Simulation summary

Compound  Space group  Case  Method  Remark  Result
amorphous multicomponent oxide with In, Ga and Zn cations in a mole ratio of 2:1:2  -  O atom (bonded to 1 In, 1 Ga and 2 Zn at 1.98 to 2.19 Å), defect-free, quenched sample 5  r2SCAN  such values missed their lab check; a learned potential made the glass  ¹⁷O NMR quadrupolar coupling parameter C_Q 2.39 MHz; quadrupolar asymmetry 0.79
transition state of the gas-phase protolysis Ir(acac)3 + CH3OH → Ir(CH3O)(acac)2 + Hacac  -  singlet path; Hacac: acetylacetone (enol), acac: acetylacetonate  ωB97X-D3(BJ)  -  incipient H–O bond distance 0.98 angstrom; Mayer bond order of the forming H-O bond 0.90
clean (0001) surface of Co  -  reaction W(CO)6 → W(CO)5* + CO* (dissociative adsorption), 0.84 nm² cell  RPBE//r²SCAN+rVV10  r2SCAN+rVV10 missed its lab check on barriers; a barrierless path may exist; a higher saddle may lie on the way  activation barrier relative to the adsorbed state 1.34 eV; apparent barrier referenced to separated reactants 1.25 eV; activation energy of the reverse reaction 1.44 eV
NH3-assisted hydrolysis of the Si–Ge bond in the SiGe cluster model SiH(OH)2-GeH3 in aqueous solution  -  3 further explicit waters, etchant at 1 mol/L, associative path  PBE0-D3(BJ)/SMD//B3LYP-D4  this method missed its lab check  Gibbs free energy of association of the separated reactants into the reactant complex at 25 °C 6.6 kJ/mol; G_rel of the Si–O bond-forming, H-transfer transition state TS1 (25 °C, zero at separated reactants) 48.9 kJ/mol; ΔG for forming the first intermediate, an adduct, from the separate reactants at 25 °C 38.9 kJ/mol; ΔG of the second intermediate vs. separated reactants (bond broken, new group bound to the center, 25 °C) -7.8 kJ/mol; G(TS3, H transfer) − G(isolated reactants) at 25 °C 5.6 kJ/mol; Gibbs free energy of the product complex relative to the separated reactants at 25 °C -68.2 kJ/mol
aqueous-phase scission of the indium–arsenic bond in In(OH)2(H2O)-AsH2 (a molecular model for InAs) by HF  -  no further explicit waters, etchant at 1 mol/L, an alternative to the lowest path found, a path on which the metal first binds the new group  PBE0-D3(BJ)/SMD//B3LYP-D4  this method missed its lab check; the metal has fewer neighbors than in many solids, so may react far more easily than its film; the metal may hold too few waters; ωB97M-V's barriers on metals are below measured ones  Gibbs free energy of activation ΔG‡ at 25 °C for the greatest climb from the reactants or any previously reached minimum 101.3 kJ/mol
non-crystalline In-Zn oxide of metal composition In:Zn = 1:3  -  Zn atom (bonded to 4 O; 2.84 Å from the defect) at interstitial H (charge -1; as a hydroxyl; nearest metals In at 2.5 Å, Zn at 2.5 Å, Zn at 2.6 Å, Zn at 2.6 Å and Zn at 2.7 Å)  HSE06 on r²SCAN geometries  such values missed their lab check; a learned potential made the glass; it may ionize in a larger cell; metals trap two of the electrons, and in HSE06 such forms are almost never as stable as charge +1; includes a lasting rearrangement of the glass  ⁶⁷Zn C_Q 18.1 MHz
β-Si3N4(0001) with 6.0 NH2 and 6.0 NH per nm²  -  band of the rock of NH2 bonded to Si (mixed with the Si-N stretch of NH2 bonded to Si; the higher in wavenumber of 2 such; 4 modes per cell) at the reacting site after the step N-MoF5* + NH3 → N-MoF4(NH2)* + HF (earlier: MoF6 binds at N-H and loses F as HF; one surface proton had also moved), 1.5 nm² cell  rev-vdW-DF2  not checked against measurements; the product may have lower forms; less sure, as it couples to atoms that were held  IR intensity per cell with the field normal to the surface 33 km/mol
single interstitial Y atom in a-Ta75Si25  -  relaxed from the largest voids, mean over sites  r2SCAN  this method missed its lab check; a learned potential made the glass; single hops understate the barrier to diffusion  energy barrier of the most facile single hop 2.14 eV; dissolution energy at the saddle point of the lowest-barrier hop, relative to bulk Y 5.23 eV
reaction Ru(C2H5)Cp(CO)2* → Ru(C2H5)(CO)2* + (Cp)* on Ru(10-15) precovered with 8.9 CO per nm²  -  1.69 nm² cell  RPBE//rev-vdW-DF2  the barrier may be far too high, as the path may not begin at the reactant's lowest pose; any barrier to entering the layer is left out; DFT didn't follow the whole path  transition-state energy referenced to the vapour-phase reactant 3.98 eV
tetragonal (P42/nmc) ZrO2 with Pr on 12.5% of the cation sites and compensating vacancies on 3.12% of the O sites  -  stress-free, one quasi-random Zr28Pr4O62 cell  PBEsol  the same calculation in r2SCAN+rVV10 missed its lab check  ⟨ε^S⟩, static relative permittivity 37.6; smallest principal component of the clamped static dielectric tensor 27.3; intermediate principal static κ at fixed strain 36.8; greatest principal value of the static relative permittivity tensor at zero strain change 48.7
silicon (100)-(2×1) surface with one OH group and one hydrogen atom per dimer and the groups lined up on one side of the row  -  band of the Si-O stretch of OH bonded to Si (mixed with the bend of OH bonded to Si; one mode per cell) at the reacting site after the step O-H* + HfCl4 → O-HfCl3* + HCl, 1.2 nm² cell  PBEsol  the product may have lower forms  harmonic frequency 782 cm⁻¹
α-cristobalite SiO2(101) with 4.9 single silanols per nm²  -  band of the bend of OH bonded to Si (the 2nd highest in wavenumber of 3 such; one mode per cell) at the reacting site after the step O-H* + Si(nPr)(OMe)3 → O-Si(OMe)3* + C3H8, 1.6 nm² cell  rev-vdW-DF2  such values missed their lab check in r2SCAN+rVV10; the product may have lower forms  harmonic frequency 1004 cm⁻¹
gas-phase dissociation Si(OMe)3(acac) → Si(OMe)2(acac) + OCH3  -  acac: acetylacetonato  r²SCAN-D4//ωB97X-D3(BJ)  not checked against measurements  BDE(0 K) 2.77 eV
(NH2 + H)/AlN(10-10) (1 NH2 per top Al site, 1 H per top N site)  -  etch step *Al + *NH2 + HI(g) → *Al-I + NH3(g) (HI turning NH2 into NH3), 0.93 nm² cell  RPBE//r²SCAN+rVV10  not checked against measurements  ΔE_rxn with reactants and products at infinite separation -0.46 eV; E(separated products) − E(separated reactants) at the best site found -0.55 eV
C  Fd-3m, #227  substitutional rhodium, charge 0, spin 1/2, about C3v symmetry, nucleus: C with 4 C at 1.52 to 1.55 Å, 2.26 Å from the atom with the most spin, mean of 3 alike  r²SCAN on HSE06 geometries  in a test radical the isotropic part was over 25% off the all-electron value  isotropic ¹³C hyperfine coupling constant 42.1 MHz; ¹³C anisotropic hyperfine parameter b (A∥ = a + 2b) 3.19 MHz
the aqueous oxidation of the Ge-Si bond of GeH2F-SiH3 (a cluster model of SiGe) by peracetic acid  -  3 further explicit waters, etchant at 1 mol/L, multistep oxidation  ωB97M-V/C-PCM//B3LYP-D4  this method missed its lab check  Gibbs free energy of association of the separated reactants into the reactant complex at 25 °C 23.4 kJ/mol; Gibbs energy of activation Δ‡G for TS1 measured from the isolated reactants (formation of the Si-O bond, 25 °C) 92.8 kJ/mol; relative Gibbs energy of the intermediate (bond unbroken, 25 °C, separated reactants = 0) 78.2 kJ/mol; Gibbs energy of the second transition state relative to the separated reactants (Ge-O forms, Ge-Si breaks, O-O breaks and H transfer, 25 °C) 95.3 kJ/mol; Gibbs free energy of the product complex relative to the separated reactants at 25 °C -426.4 kJ/mol